First-principles data

Compound; System; Functional; Remark; Mean F-Si ICOHP for added fluorine bonded to 1 Si [eV]; Mean fluorine–silicon bond order (ICOBI) for added fluorine bound to 1 Si
α-quartz SiO2(0001) carrying 9.7 F/nm², where 4.2 O/nm² were each replaced by 2 F; 1.44 nm^2 surface supercell; r²SCAN+rVV10; from a provisional projection; -9.17; 0.68
initially bare Si(111), with adatoms and rest atoms (2×2), after adsorbing 11.7 F per nm²; 1.53 nm² cell; r²SCAN+rVV10; "a rebuilt layer, which a real surface needn't reach; from a provisional projection"; -8.50; 0.68